r2SCAN run on LiRhZnSn in F-43m, #216 finished: mass per unit volume = 8.06 g/cm^3, energy relative to competing phases = 12 meV per atom, energy of cohesion = 3.39 eV atom⁻¹, DOS at the Fermi level = 0.35 per eV per atom
r2SCAN+rVV10 run on MgSc2Te4 in R-3m finished: mass per unit volume = 5.12 g/cm^3, energy relative to competing phases = 55 meV per atom, energy of cohesion = 4.16 eV atom⁻¹
r2SCAN+rVV10 run on 3R-MoSe2 in R3m finished: mass per unit volume = 6.79 g/cm^3, energy relative to competing phases = -238 meV per atom, energy of cohesion = 4.53 eV atom⁻¹; vs observed: MoSe2 (2H, P63/mmc): density 6.9 g/cm³; MoSe2 (P63/mmc): cohesive energy 4.55 eV per atom (heats of formation)
r2SCAN run on pyrochlore La2Ce2O7 finished: mass per unit volume = 6.36 g/cm^3, energy relative to competing phases = 15 meV per atom, energy of cohesion = 6.93 eV atom⁻¹
r2SCAN run on YNiPt2 in P6_3/mmc, #194 finished: mass per unit volume = 12.32 g/cm^3, energy relative to competing phases = 142 meV per atom, energy of cohesion = 5.80 eV atom⁻¹, DOS at the Fermi level = 0.61 per eV per atom
r2SCAN run on Ni6RuPt5 in P4/mmm, #123 finished: mass per unit volume = 15.32 g/cm^3, energy relative to competing phases = 42 meV per atom, energy of cohesion = 5.29 eV atom⁻¹, DOS at the Fermi level = 0.97 per eV per atom
rev-vdW-DF2 run on HoSeCl in Pmmn, #59 finished: mass per unit volume = 5.50 g/cm^3, energy relative to competing phases = 9 meV per atom
r2SCAN run on Cr2W3O12 in Pbcn, #60 finished: mass per unit volume = 5.11 g/cm^3, energy relative to competing phases = 32 meV per atom, energy of cohesion = 6.15 eV atom⁻¹